The initial uptake of (diisopropylamino)silane after the inhibitor butanethiol (100 Pa; a layer with a one-molecule gap in each cell wherever it stays) on bare Cu(111) versus methylated amorphous SiO2 (a model of SiOCH), with 2.8 Si-CH3 and 1.4 OH per nm² (precursor at 10 Pa) was studied in transition-state theory on rev-vdW-DF2//r2SCAN+rVV10 (no better than guessing on published processes) (remark: this method missed its lab check on sticking probabilities; first steps on ideal surfaces, not a film's selectivity; one patch of a glass that a learned potential made; the slab may have a lower form; this approach missed its lab check on selectivity; uptake on Cu(111) may be too high), where its log10 uptake rate on Cu(111) minus log10 uptake rate on SiOCH at 150 °C equals -24.0 and its log10 uptake rate on Cu(111) minus log10 uptake rate on SiOCH at 250 °C equals -19.1.